DFT results

Formula & Symmetry & Functional & Elastic shear modulus [GPa] & Elastic modulus (E) [GPa] \\
\hline
Pt2Ag & P63/mmc & r2SCAN meta-GGA & 64 & 173 \\